compound; case; method; remark; log10 of the net rate per site in s⁻¹, ignoring competing reactions (150 °C); log10 of the net rate per site in s⁻¹, ignoring competing reactions (250 °C); log10 of the net rate per site in s⁻¹, ignoring competing reactions (350 °C); log10 of the net rate per site in s⁻¹, ignoring competing reactions (450 °C)
bare copper(111); reaction Mo(C6H6)2 → Mo(C6H6)* + C6H6*, 10 Pa gas pressure, 0.88 nm² cell; transition-state theory on rev-vdW-DF2//r2SCAN+rVV10; "this method missed its lab check on sticking probabilities; a by-product's leaving isn't counted; a lower path may exist; a structure isn't fully relaxed; crowded by its periodic images; the product can fall back, so it assumes a further step that takes 1 s; with estimated vibrations"; -9.5; -7.5; -6.1; -5.7